Calculated properties

Task: estimate the DFT-r2SCAN result for S_O (next to 1 Ir) in Ba2IrO4 (I4/mmm, no. 139) (site fraction 1/20).
Answer: substitution energy 2.1 eV

Q: What does DFT-r2SCAN give for V_Na^0 in NaTaN2 (I-42d, no. 122) (32-atom cell, μ_i = μ_i(pure element))?
A: The defect formation energy is 3.7 eV.

Task: estimate the r2SCAN+rVV10 result for Pt substituting for Bi in Ba2BiTaO6 (R-3) (1 in 4).
Answer: net magnetic moment of the simulation cell (spin only) 1 μ_B and largest atomic spin magnetic moment 0.706 μ_B

Q: What does vdW-DF2 give for Si_Ge (9-fold site) in Ca5Ge3H (Fmmm, no. 69) (site fraction 1/12) (remark: doubtful: it includes the strain energy of another functional's geometry)?
A: The substitution energy is 0.4 eV.

Task: estimate the PET-MAD-S 1.6 (machine-learned potential) result for Ta2Mo4BC3 (Amm2, no. 38).
Answer: K_0 280 GPa

Task: estimate the DFT-r2SCAN result for V_La^0 (8-fold site) in La2Pt3PdSn2 (P3m1, no. 156) (supercell size: 32 atoms).
Answer: mean density of states in a window of roughly ±0.4 eV centred on E_F 0.518 states/eV per atom

Task: estimate the optPBE-vdW result for La_W in WC-type tungsten mononitride (x_La = 25%).
Answer: mean density of states in a window of roughly ±0.4 eV centred on E_F 0.354 states/eV per atom

Q: What does DFT-HSE06 give for the (010) surface of K2TlBr3 (Immm) (16.3 Å film)?
A: The IP is 6.1 eV.